DFT results

bare NiSi(010), in the setting Pnma, whose b is the shortest axis, surface Ni atom (bonded to 4 Si, and to 2 C of the adsorbate; 0.1 Å above the adsorbate-free surface's top heavy atom) beside intact adsorbed Ru(EtCp)2, coverage 0.44 per nm²; r2SCAN ΔSCF on r2SCAN+rVV10 geometries (remark: its lab check passed, but had no case like this; the thin slab distorts; the surface is metastable, as it has a lower form; partly dissociated, with a bond stretched by over 18%; its calibration, in a metal, may not carry over); Ni 2p3/2 binding energy (referenced to the Fermi level, calibrated to one measured line) 852.98 eV